Calculated properties

We ran r²SCAN on Ta solute in ZrSi2 (Cmcm) (rich limits set by the pure elements or spontaneous vacancies, ignoring other compounds) (remark: this method missed its lab check) and found that its activation energy for Zr-vacancy-mediated diffusion at equilibrium under Zr-rich conditions, referenced to the most stable site is 8.29 eV and its equilibrium activation energy Q for diffusion via Zr vacancies in the Si-rich limit, measured from its lowest-energy site is 6.54 eV.

When K solute in ZrB2 (P6/mmm) (rich limits set by the pure elements or spontaneous vacancies, ignoring other compounds) is calculated with PBEsol on r2SCAN geometries (remark: the same calculation in r2SCAN missed its lab check; may not be converged with the cell's size; this route is in doubt), the activation energy for Zr-vacancy-mediated diffusion at equilibrium under Zr-rich conditions, referenced to the most stable site is 11.09 eV and the equilibrium activation energy Q for diffusion via Zr vacancies in the B-rich limit, measured from its lowest-energy site is 7.85 eV.

We ran RPBE on r2SCAN geometries on Ag solute in ZrC (Fm-3m) (rich limits set by the pure elements or spontaneous vacancies, ignoring other compounds) (remark: the same calculation in r2SCAN missed its lab check; this route is in doubt) and found that its activation energy for Zr-vacancy-mediated diffusion at equilibrium under Zr-rich conditions, referenced to the most stable site is 10.23 eV and its equilibrium activation energy Q for diffusion via Zr vacancies in the C-rich limit, measured from its lowest-energy site is 7.61 eV.